Computed values

BeCdZnTe₃ (P3m1, no. 156) / GGA-PBEsol (remark: without LO-TO splitting) / highest optical phonon frequency at Γ 465 1/cm
VMo₆ (R3̄m, no. 166), (0001) face, t_film = 6.3 Å / HSE / electronic DOS in a window of about ±0.2 eV centered on the Fermi energy 0.768 states/eV per atom
FrSnAs (P6₃mc, no. 186), (101̄0) face, t_film = 7.3 Å / HISS+SOC / ionization energy 3.06 eV
willemite-type Zn₂GeO₄, neutral V_Ge center, calculated in a cell of 42 atoms / r2SCAN+D3(BJ) / total magnetization of the cell 2 Bohr magnetons / highest spin magnetic moment among all atomic sites 0.720 Bohr magnetons
ScSbS₃ (P2₁/m, no. 11), two-dimensional (2D) nanosheet, 1 layer thick / LDA / ionization energy 5.94 eV
VAgGa (P4/nmm), W substituting for V, 1 in 8 / r²SCAN / electronic DOS in a window of about ±0.4 eV centered on the Fermi energy 0.448 states/eV per atom
half-Heusler LiZnAs (F4̄3m, no. 216), neutral V_As center, calculated in a cell of 48 atoms / r²SCAN (remark: doubtful) / total magnetization of the cell 0.333 Bohr magnetons / highest spin magnetic moment among all atomic sites 0.018 Bohr magnetons
Pb₃O₄ (Pbam, no. 55) / r²SCAN / hole conductivity effective mass (directional harmonic mean) 0.512 mₑ / median optical transition energy E_med 5.784 eV